Calculated properties

| Compound | System | Functional | Remark | Transition level above valence band of 4H-SiC (+1/0) [eV] |
|---|---|---|---|---|
| an O vacancy near the interface of SiO2 on 4H-SiC(11-20) | 4.7 Å into the amorphous SiO2 from interface 2, at a site bonded to 2 Si | HISS | one site in one model; a metastable level in HSE06; the same calculation in HSE06 missed its lab check | 0.50 |